We ran PBE on AlGaSb2 [P3m1] (remark: doubtful: the cell and its end members may not have kept one structure) and found that its ΔH_mix relative to AlSb (P63mc) and GaSb (P63mc) is 2.544 meV atom⁻¹.